Computed values

| Compound | Space group | System | Theory | Remark | Result | experiment |
|---|---|---|---|---|---|---|
| SnHf<sub>6</sub>C | R-3 | - | DFT-PBEsol | - | lowest optical phonon at the zone centre (negative if imaginary) 51.97 cm⁻¹ | - |
| tetragonal diruthenium trisilicide | - | - | TPSSh | - | calculated band gap 0.9 eV | band gap = 0.44 eV (high-temperature, thermal gap) |
| wolframite-type indium orthotantalate | - | Pt substituting for In (Pt<sub>In</sub>), 25% Pt | DFT (r2SCAN) | doubtful | calculated widest gap near the Fermi level 1.119 eV | - |
| H-phase AlTi<sub>2</sub>C | - | - | DFT (r2SCAN) | - | density of states within about 0.4 eV of the Fermi level 0.360 states/eV per atom | - |
| Zr<sub>3</sub>HfSb<sub>2</sub>P<sub>2</sub> | P3m1 | - | DFT (r2SCAN) | - | volume 21 Å³ per atom | - |
| In<sub>2</sub>RhY<sub>6</sub> | P-62m | neutral vacant Y site (Va<sub>Y</sub>) (14-fold site), 27-atom cell, from the pure elements | PET-OMat-S (machine-learned potential) | - | defect formation energy 1.8 eV | - |
| (110) PtRh<sub>4</sub>Mg<sub>5</sub> surface | P4/mmm | 6.6 Å film | DFT-PBEsol | - | density of states within about 0.2 eV of the Fermi level 0.965 states/eV per atom | - |
| Fe3IrSi4 | R3 | Al substituting for Si (next to 6 Fe, 1 Ir and 6 Si), 1 in 16 | DFT (r2SCAN) | doubtful: the cells may differ in a second way, such as a distortion that only some of them made, so their differences needn't come from the stated change | largest spin moment on one atom 1.552 μB | - |
| Cr<sub>3</sub>Hf<sub>2</sub>Si | P6<sub>3</sub>/mmc | Nb substituting for Hf (Nb<sub>Hf</sub>), 1 in 12 | DFT-PBEsol | - | density of states within about 0.4 eV of the Fermi level 0.849 states/eV per atom | - |
| TlHg<sub>2</sub>LiS<sub>4</sub> | I-42m | Sb substituting for Hg (Sb<sub>Hg</sub>), 1 in 8 | LMBJ | - | calculated widest gap near the Fermi level 0.823 eV; calculated gap between filled and empty levels 0.000 eV | - |
| (100) Ga<sub>2</sub>Zn<sub>2</sub>Y surface | I4/mmm | 6.1 Å film | SevenNet-0 (machine-learned potential) | doubtful: the cells may differ in a second way, such as a distortion that only some of them made, so their differences needn't come from the stated change | surface energy 0.8 J/m² | - |
| MnRbI<sub>3</sub> | P-1 | neutral vacant I site (Va<sub>I</sub>) (2-fold site), 30-atom cell | DFT-PBEsol | - | mean outward shift of the defect site's first shell of neighbours 0.190 Å; largest shift of a host atom 0.937 Å | - |
| (100) Sn<sub>2</sub>Pb<sub>2</sub>S<sub>3</sub>Te surface | P-1 | 6.9 Å film | hybrid DFT (HSE06) | doubtful: the cells may differ in a second way, such as a distortion that only some of them made, so their differences needn't come from the stated change | calculated band gap 0.3 eV | - |
| (11-20) Cd<sub>4</sub>MgS<sub>3</sub>Se<sub>2</sub> surface | R3m | 8.3 Å film | hybrid DFT (HSE06) | - | calculated smallest direct gap 2.628 eV | - |
| Pt<sub>2</sub>Sn<sub>3</sub>S<sub>10</sub> | C2/m | Cl substituting for S (Cl<sub>S</sub>) (site 1 of 5), 1 in 30 | HSE06+D3(BJ) | - | calculated widest gap near the Fermi level 1.911 eV; calculated gap between filled and empty levels 0.000 eV | - |
| (10-10) Mo<sub>5</sub>Ta surface | P-3m1 | 3.9 Å film | HSEsol+SOC | - | calculated band gap 0.0 eV | - |